Calculated properties

- amorphous In-Ga oxide (In:Ga = 1:5), Ga atom (bonded to 4 O; 3.71 Å from the defect) at an O vacancy holding two H (charge +2; as one H on metal and a hydroxyl; the missing O was bonded to 1 In and 2 Ga; nearest metals Ga at 1.8 Å, Ga at 1.9 Å, In at 2.3 Å, Ga at 3.1 Å and Ga at 3.3 Å): r2SCAN meta-GGA (remark: such values missed their lab check; a learned potential made the glass) ⁷¹Ga quadrupole coupling constant (C_Q) 31.9 MHz, η$_{Q}$ 0.51
- amorphous ternary oxide containing gallium and zinc in a mole ratio of 2 to 1, Ga atom (bonded to 4 O; 3.80 Å from the defect) at an O vacancy holding two H (charge 0; as two H on metals; the missing O was bonded to 2 Ga and 2 Zn; nearest metals Ga at 2.2 Å, Ga at 2.4 Å, Zn at 2.5 Å, Zn at 2.6 Å and Ga at 3.6 Å): r2SCAN meta-GGA (remark: such values missed their lab check; a learned potential made the glass; the sign means little, as η is near 1) ⁷¹Ga quadrupole coupling constant (C_Q) -13.1 MHz, η$_{Q}$ 0.90
- amorphous InGaZnO4, Ga atom (bonded to 4 O; 3.73 Å from the defect) at interstitial H (charge +1; as a hydroxyl; nearest metals Ga at 2.6 Å, In at 2.7 Å, In at 2.7 Å, Ga at 3.0 Å and Zn at 3.4 Å): LAK on r2SCAN geometries (remark: such values missed their lab check; a learned potential made the glass; includes a lasting rearrangement of the glass) ⁷¹Ga quadrupole coupling constant (C_Q) 20.7 MHz
- amorphous 2:3:1 indium-gallium-zinc oxide, Ga atom (bonded to 4 O; 3.69 Å from the defect) at an O vacancy holding one H (charge +1; as H on metal; the missing O was bonded to 2 Ga and 1 Zn; nearest metals Ga at 1.7 Å, Ga at 1.7 Å, Zn at 2.6 Å, Ga at 3.5 Å and Zn at 3.5 Å): r2SCAN meta-GGA (remark: such values missed their lab check; a learned potential made the glass; includes a lasting rearrangement of the glass) ⁷¹Ga quadrupole coupling constant (C_Q) 10.9 MHz, η$_{Q}$ 0.32
- amorphous In-Ga oxide (In:Ga = 2:1), Ga atom (bonded to 4 O; 3.33 Å from the defect) at interstitial H (charge -1; as H on metal; nearest metals In at 1.9 Å, In at 1.9 Å, Ga at 2.3 Å, In at 3.2 Å and Ga at 3.3 Å): r2SCAN meta-GGA (remark: such values missed their lab check; a learned potential made the glass; usually not the lowest form at this charge) ⁷¹Ga quadrupole coupling constant (C_Q) 24.7 MHz, η$_{Q}$ 0.42
- amorphous ternary oxide containing gallium and zinc in a mole ratio of 1 to 2, Ga atom (bonded to 4 O; 3.53 Å from the defect) at an O vacancy (charge +2; the missing O was bonded to 1 Ga and 3 Zn; nearest metals Zn at 2.5 Å, Zn at 2.7 Å, Zn at 2.8 Å, Zn at 2.9 Å and Ga at 3.0 Å): r2SCAN meta-GGA (remark: such values missed their lab check; a learned potential made the glass; includes a lasting rearrangement of the glass; the sign means little, as η is near 1) ⁷¹Ga quadrupole coupling constant (C_Q) 17.2 MHz, η$_{Q}$ 0.96
- amorphous 3:1:1 indium-gallium-zinc oxide, Ga atom (bonded to 5 O; to 6 O without the defect; 2.26 Å from the defect) at an O vacancy (charge 0; the missing O was bonded to 1 In and 2 Ga; nearest metals In at 1.4 Å, Ga at 1.8 Å, Ga at 2.3 Å, In at 3.5 Å and In at 3.5 Å): r2SCAN meta-GGA (remark: such values missed their lab check; a learned potential made the glass; it may ionize in a larger cell) ⁷¹Ga quadrupole coupling constant (C_Q) 19.2 MHz, η$_{Q}$ 0.28
- amorphous Ga$_{2}$O$_{3}$ (a-Ga$_{2}$O$_{3}$), Ga atom (bonded to 4 O; to 5 O without the defect; 2.06 Å from the defect) at an O vacancy (charge 0; the missing O was bonded to 4 Ga; nearest metals Ga at 2.0 Å, Ga at 2.1 Å, Ga at 2.3 Å, Ga at 2.3 Å and Ga at 3.1 Å): LAK on r2SCAN geometries (remark: such values missed their lab check; a learned potential made the glass; the sign means little, as η is near 1) ⁷¹Ga quadrupole coupling constant (C_Q) -20.5 MHz
- amorphous ternary oxide containing gallium and zinc in a mole ratio of 5 to 1, Ga atom (bonded to 5 O at 1.90 to 1.96 Å) (the higher in coupling of 2 such), quenched structure 4, no defects: r2SCAN meta-GGA (remark: such values missed their lab check; a learned potential made the glass) ⁷¹Ga quadrupole coupling constant (C_Q) 19.3 MHz, η$_{Q}$ 0.39
- amorphous 1:4:1 indium-gallium-zinc oxide, Ga atom (bonded to 4 O; to 5 O without the defect; 3.21 Å from the defect) at an O vacancy (charge 0; the missing O was bonded to 1 In, 1 Ga and 1 Zn; nearest metals In at 2.3 Å, Zn at 2.3 Å, Ga at 2.6 Å, Ga at 2.6 Å and Zn at 3.2 Å): HSE06 on r2SCAN geometries (remark: such values missed their lab check; a learned potential made the glass; it may ionize in a larger cell; includes a lasting rearrangement of the glass) ⁷¹Ga quadrupole coupling constant (C_Q) -19.6 MHz
- amorphous 2:1:2 indium-gallium-zinc oxide, Ga atom (bonded to 4 O; 2.82 Å from the defect) at an O vacancy (charge +2; the missing O was bonded to 2 In, 1 Ga and 1 Zn; nearest metals Zn at 2.0 Å, Ga at 2.5 Å, In at 2.6 Å, In at 2.7 Å and Ga at 2.8 Å): HSE06 on r2SCAN geometries (remark: such values missed their lab check; a learned potential made the glass) ⁷¹Ga quadrupole coupling constant (C_Q) 15.2 MHz
- amorphous ternary oxide containing indium and gallium in a mole ratio of 1 to 2, Ga atom (bonded to 6 O; 3.77 Å from the defect) at an O vacancy holding one H (charge +1; as H on metal; the missing O was bonded to 1 In and 2 Ga; nearest metals Ga at 1.8 Å, Ga at 1.9 Å, In at 2.1 Å, Ga at 3.0 Å and Ga at 3.3 Å): LAK on r2SCAN geometries (remark: such values missed their lab check; a learned potential made the glass) ⁷¹Ga quadrupole coupling constant (C_Q) 5.7 MHz
- amorphous ternary oxide containing gallium and zinc in a mole ratio of 1 to 1, Ga atom (with a share of the trapped electrons; neighbours O at 1.86, 1.87 and 1.89 Å; H at 1.53 Å; nearest metal Zn at 2.90 Å; 1.53 Å from the defect) at an O vacancy with one H 3.9 Å away (charge -1; as H on metal; the missing O was bonded to 3 Ga; the metals nearest to the vacant site are Ga at 1.3 Å, Ga at 1.5 Å, Zn at 1.8 Å, Zn at 3.2 Å and Zn at 3.3 Å): r2SCAN meta-GGA (remark: such values missed their lab check; a learned potential made the glass; metals trap two of the electrons) ⁷¹Ga quadrupole coupling constant (C_Q) -27.1 MHz, η$_{Q}$ 0.37
- amorphous 10:1:1 indium-gallium-zinc oxide, Ga atom (bonded to 5 O; 3.02 Å from the defect) at an O vacancy (charge +2; the missing O was bonded to 2 In and 1 Zn; nearest metals Zn at 2.2 Å, In at 2.3 Å, In at 2.9 Å, Ga at 3.0 Å and In at 3.6 Å): LAK on r2SCAN geometries (remark: such values missed their lab check; a learned potential made the glass) ⁷¹Ga quadrupole coupling constant (C_Q) -9.7 MHz
- amorphous ternary oxide containing indium and gallium in a mole ratio of 3 to 1, Ga atom (bonded to 5 O; 2.29 Å from the defect) at interstitial H (charge -1; as a hydroxyl; nearest metals Ga at 2.3 Å, Ga at 2.4 Å, In at 2.8 Å, In at 3.0 Å and In at 3.1 Å): r2SCAN meta-GGA (remark: such values missed their lab check; a learned potential made the glass; it may ionize in a larger cell; metals trap two of the electrons, and in HSE06 such forms are almost never as stable as charge +1) ⁷¹Ga quadrupole coupling constant (C_Q) -15.1 MHz, η$_{Q}$ 0.34
- amorphous 1:2:1 indium-gallium-zinc oxide, Ga atom (bonded to 4 O; 3.50 Å from the defect) at interstitial H (charge -1; as H on metal; nearest metals Ga at 1.6 Å, Ga at 2.7 Å, Zn at 2.7 Å, Zn at 3.0 Å and Zn at 3.3 Å): LAK on r2SCAN geometries (remark: such values missed their lab check; a learned potential made the glass; usually not the lowest form at this charge) ⁷¹Ga quadrupole coupling constant (C_Q) -21.3 MHz